Compound & System & Method & Remark & EB(In 3d) − ⟨EB(In 3d, defect-free film)⟩ [eV] \\
\hline
low-density non-crystalline InGaZnO₄ (mass density 5.24 g/cm³) & In atom (neighbours O at 2.02, 2.05, 2.15, 2.19 and 2.26 Å; nearest metal Ga at 2.88 Å), melt-quench model no. 6, without defects & LAK ΔSCF on r2SCAN geometries & not checked against measurements; a learned potential made the glass & 0.24 \\